| Crystal | Symmetry | Theory | Result |
|---|---|---|---|
| tetragonal CaMg₆VO₈ | P4/mmm | r2SCAN+U | mn* parallel to the (001) plane 0.38 m_0; effective mass of electrons along the crystallographic c axis 0.36 m_0 |
| monoclinic C₂H₁₂FFeN₆O₈S₂ | C2/c | r2SCAN+rVV10 | effective mass of electrons along the crystallographic c axis 21 m_0 |
| rhombohedral Ra₂NBr | R3̄m | r2SCAN+rVV10 | mn* parallel to the (001) plane 0.24 m_0; effective mass of electrons along the crystallographic c axis 0.26 m_0 |
| tetragonal MnFeS₂ | P4̄m2 | r2SCAN+rVV10 | mn* parallel to the (001) plane 1.0 m_0; effective mass of electrons along the crystallographic c axis 1.3 m_0 |
| orthorhombic LaTeI | Pmmn | r2SCAN+rVV10 | electron m* (∥ a) 1.3 m_0; conduction-band effective mass along b 1.3 m_0; effective mass of electrons along the crystallographic c axis 1.9 m_0 |
| NaScSiO4 | Pnma | r2SCAN | conduction-band effective mass along b 1.5 m_0; electron m* (∥ a) 1.9 m_0; effective mass of electrons along the crystallographic c axis 2.1 m_0 |
| rhombohedral Ba₂SrV₂O₈ | R3̄m | r2SCAN | mn* parallel to the (001) plane 2.7 m_0; effective mass of electrons along the crystallographic c axis 2.1 m_0 |
| orthorhombic Ca₂BeP₂ | Cmc2₁ | r2SCAN | electron m* (∥ a) 0.36 m_0; effective mass of electrons along the crystallographic c axis 0.38 m_0; conduction-band effective mass along b 7.7 m_0 |
| monoclinic Ge₂OF₂ | C2/m | r2SCAN+rVV10 | conduction-band effective mass at 15° from [101̄] 0.95 m_0; conduction-band effective mass along b 1.1 m_0; conduction-band effective mass at 18° from [101] 3.7 m_0 |
| monoclinic NaSbH₂Cl₈ | C2/m | r2SCAN+rVV10 | conduction-band effective mass along b 2.2 m_0; effective mass of electrons along the crystallographic c axis 4.3 m_0; effective mass of electrons normal to the (100) plane 8.4 m_0 |
| tetragonal YbAl₂Cl₈ | I4₁/acd | r2SCAN+rVV10 | mn* parallel to the (001) plane 0.45 m_0; effective mass of electrons along the crystallographic c axis 0.47 m_0 |
| monoclinic Rb₃CdFe₂F₉ | C2 | r2SCAN+U | me* at 11° from a 0.52 m_0; conduction-band effective mass along b 0.54 m_0; electron effective mass at 11° from c* 0.56 m_0 |